First-principles data

RPBE//r2SCAN+rVV10 gives the ligand transfer O* + NbF5 → O-NbF4* + F*, which hands F to a top Sn atom (originally bonded to 5 O) on (110)-oriented rutile SnO2 with a bare surface (1.29 nm² slab cell) (remark: not checked against measurements; sensitive to the slab's thickness; the ligand ends on another atom; the saddle may be that of another motion) an activation barrier (from the adsorbed state) of -0.08 eV, a transition-state energy (relative to the separated reactants) of -0.58 eV, a reverse barrier of 0.15 eV and an overall barrier (largest rise from any state to a later one) of 0.09 eV. r2SCAN+rVV10 gives the etch step (*Si)(*SiH)2SiF + HF(g) + H2O(g) → (*Si)(*SiH)SiF2 + *SiH2 + H2O(g) (HF breaking the Si-Si chain bond, with H2O as the proton's relay) on H/Si(110) at a coverage of one H on every top-layer Si atom (A_cell = 1.25 nm²) (remark: this method missed its lab check on barriers; a lower path may exist) an activation barrier (from the adsorbed state) of 1.75 eV, a transition-state energy (relative to the separated reactants) of 0.91 eV and a reverse barrier (from the adsorbed products) of 1.52 eV.